DFT results

BeCa3N2O in P4/mmm by GGA-PBEsol → calculated bandgap energy 1.3 eV
SnCdCu2Te4 in I-42m, ε_[001] = +1.6%, uniaxial by WC → calculated bandgap energy 0.0 eV
Sr2SiGeO6 in P21, in the unit cell of Ba2SiGeO6 by GW (G0W0@r2SCAN) → calculated bandgap energy 6.3 eV
InVHfN in P-3m1, in the unit cell of HfTiInN by mBEEF → calculated bandgap energy 0.0 eV
AgAuCd2 in Fm-3m by HSEsol → calculated bandgap energy 0.0 eV
AlAgRu4Mo2 in R-3m, -3.6% strain along [0001], no Poisson relaxation by GGA-PBEsol → calculated bandgap energy 0.0 eV
TiGa2Al3 in P-4m2 by HSE06 hybrid DFT → calculated bandgap energy 0.0 eV
HfCdN2 in R-3m, in the unit cell of ZnHfN2 by HSE06 hybrid DFT → calculated bandgap energy 1.7 eV
Tl2HfBr2I4 in C2/m by GLLB-SC → calculated bandgap energy 3.5 eV
MoPt2-type Pt2V, -2.25% (010) biaxial strain by HSEsol → calculated bandgap energy 0.0 eV
AuIr2 in Fd-3m, in the unit cell of Ni2Au by HSE06 hybrid DFT → calculated bandgap energy 0.0 eV
Zn2CdZr in F-43m by HSE06 hybrid DFT → calculated bandgap energy 0.0 eV
Al5InAs3P3 in P3m1, -1% (0001) biaxial strain by HSE06 hybrid DFT → calculated bandgap energy 1.1 eV
NbGaPb2O6 in P4/mmm by r2SCAN meta-GGA → calculated bandgap energy 1.5 eV
Zn3AuAg2 in R-3m by r2SCAN-L → calculated bandgap energy 0.0 eV
KHSe in Ama2 by RS-DDH → calculated bandgap energy 5.3 eV